First-principles data

HSE06+D3(BJ) gives AuGaTe2 (P1) a ΔH_f of -0.15 eV atom⁻¹.
Stillinger-Weber (force field) predicts that monoclinic CdHgSeTe (No. 6) (remark: without LO-TO splitting) has a highest Γ-point phonon frequency of 233 cm⁻¹.